Computed values

WTl4TeO12 [P321] by r²SCAN+rVV10 → calculated density 9.22 g cm⁻³, formation energy with respect to competing phases 30 meV per atom, E_coh per atom 4.28 eV per atom
orthorhombic W3Y2O12 [Pbcn] by r²SCAN+U → calculated density 4.26 g cm⁻³, formation energy with respect to competing phases 20 meV per atom [experiment: density 4.4 g/cm³]
Nb2CeCaO8 [C2] by r2SCAN meta-GGA → calculated density 5.44 g cm⁻³, E_coh per atom 6.73 eV per atom
Ag6SrAs2 [P4/mmm] by r2SCAN meta-GGA → calculated density 8.15 g cm⁻³, formation energy with respect to competing phases 33 meV per atom, E_coh per atom 3.03 eV per atom, density of states at the Fermi level 0.30 per eV per atom